First-principles data

| crystal | symmetry | system | theory | remark | result |
|---|---|---|---|---|---|
| AlN(0001) with 75% F coverage relative to the top-layer Al sites | - | surface Al atom (bonded to 3 N and F; 1.8 Å below the adsorbate-free surface's top heavy atom) beside reacted AlMe2Cl (split into C2H6Al (on Al and F) and Cl (on Al)), surface coverage 1.00 nm⁻² | PBEsol ΔSCF on r²SCAN+rVV10 geometries | its lab check passed, but had no case like this; the slab has an unscreened polarization field; the slab's own field lowers the top's lines by roughly 0.55 eV against the substrate's; other products may be lower | Al 2p3/2 core-level shift with respect to the substrate line 0.85 eV |
| TaCl3_ads → TaCl2_ads + Cl_ads on aluminum-terminated Al3Ta(110) | - | - | harmonic transition-state theory on rev-vdW-DF2 | this method missed its lab check on barriers | log10 of the forward rate coefficient in s⁻¹ at 200 °C 9.0; log10 of the forward rate coefficient in s⁻¹ at 300 °C 9.6; log10 of the forward rate coefficient in s⁻¹ at 400 °C 10.1; log10 of the reverse rate constant in s⁻¹ at 300 °C, per site at unit coverages 9.2; base-10 logarithm of the reactive sticking coefficient at 300 °C 0.0 |
| ZnInGaO4 (indium gallium zinc oxide) | R3m | Al_In defect, ordered structure, neutral defects, concentration 1 × 10²⁰ cm⁻³, directionally averaged | HSE06 (partly with r²SCAN force constants) + T-matrix and Boltzmann transport | the same calculation in r2SCAN missed its lab check; the real, disordered material conducts heat much less well | lattice thermal conductivity (LTC) at T = 200 K 39.6 W/(m K); lattice thermal conductivity (LTC) at T = 400 K 16.8 W/(m K); lattice thermal conductivity (LTC) at T = 600 K 10.6 W/(m K) |
| CH3CCHCC adsorbate on Mo(321) | - | - | optB88-vdW//rev-vdW-DF2 | the same calculation in rev-vdW-DF2 missed its lab check | formation energy ΔEf with respect to gaseous CH4 and H2 3.55 eV |
| a free-standing (111) film of 4 cation layers cut from non-polar orthorhombic (Pbcn) ZrO2 | - | indexed on a 5.0 × 5.6 × 5.2 Å cell, bare | r²SCAN+rVV10 | not checked against measurements | E_rel of the parent crystal (reference: bulk monoclinic P21/c) 142.5 meV per cation |
| gas-phase dissociation AlCpMe2 → AlMe2 + Cp | - | - | ωB97M-V//ωB97X-D3(BJ) | not checked against measurements | dissociation energy at 0 K 3.51 eV |
| bare (110) face of tungsten | - | trichloro(cyclopentadienyl)hafnium adsorbed on a full inhibitor layer of aniline (bound by aniline → C6H6N* + ½ H2; 2.0 per nm²), less one molecule per cell,, slab cell with a surface area of 1.48 nm² | r²SCAN+rVV10 | not checked against measurements | molecular E_ads, negative for exothermic adsorption -2.68 eV |
| t-Hf0.5Zr0.5O2 (space group P42/nmc) co-doped with 6.25% Gd and 3.12% Si on cation sites plus 1.56% compensating V_O per O site | - | σ = 0, single SQS configuration, Zr15Hf14Gd2SiO63 | r²SCAN+rVV10 | - | mean qB(Gd) 2.23 e; mean qB(Hf) 2.74 e; mean qB(Zr) 2.69 e; mean qB(Si) 3.31 e; mean qB(O) -1.37 e |
| siloxane-bridged (0001) surface of α-quartz SiO2, initially bare, after substitution of 2 F for each of 2.8 O atoms per nm² | - | reaction O(surface) + 2 HF(g) → 2 F(surface) + H2O(g), A = 1.44 nm² per surface cell | rev-vdW-DF2//r²SCAN+rVV10 | not checked against measurements; a rebuilt layer, which a real surface needn't reach | avg. reaction energy, zero to current coverage -1.27 eV; mean ΔE_rxn from 1.4 nm⁻² up to this coverage -0.88 eV |
| electron-attachment-induced cleavage of vapor-phase GeHF2Cl into neutral GeHF2 and the atomic chlorine anion | - | - | ωB97M-V//ωB97X-D3(BJ) | not checked against measurements | thermodynamic threshold energy at 0 K 0.50 eV |
| vacuum-separated Hf0.5Zr0.5O2 (100) slab containing 8 cation planes and constructed from the tetragonal structure (space group P42/nmc) | - | 2×1 periodicity, adsorbate-free, plane-by-plane Hf/Zr alternation, hkl relative to a 3.6 × 3.6 × 5.2 Å cell | one-shot HSE06 on r²SCAN+rVV10 orbitals and geometries | this method missed its lab check; it may have no barrier to the lower form; only metastable; the k-mesh can miss a band edge | ionization energy from the bulk VBM at the surface with the higher vacuum level 9.21 eV; E_vac − E_VBM(bulk) on the side with the lower vacuum level 7.71 eV |
| wurtzite ZnO with Be on 8.33% of the cation sites | - | (0001) film at +2% biaxial strain, one quasi-random Zn44Be4O48 cell, single domain | LDA | not checked against measurements | e33 piezoelectric coefficient 1.57 C/m2; e31 piezoelectric coefficient -0.51 C/m2; e15 piezoelectric coefficient -0.44 C/m2; effective piezoelectric stress coefficient e31,f of a clamped film -1.36 C/m2 |